formula & space group & functional & formation energy [eV per atom] \\
\hline
Ti5S8 & C2/m & r²SCAN & -1.61 \\
monoclinic CdCu$_{9}$O$_{26}$Rb$_{2}$V$_{6}$ & Pm & r²SCAN+U & -1.70 \\
monoclinic HfO$_{4}$V & P2/c & r²SCAN+U & -3.17 \\
orthorhombic O$_{4}$SnZr & Cmmm & r²SCAN & -2.77 \\